r2SCAN+rVV10 run on tetragonal Be₄CdTe₅ (No. 119) finished: calculated VBM–CBM gap = 2.1 eV
r²SCAN run on tetragonal Zn₂Co₂Ca(102) (No. 139) finished: E_surf = 0.9 J m⁻²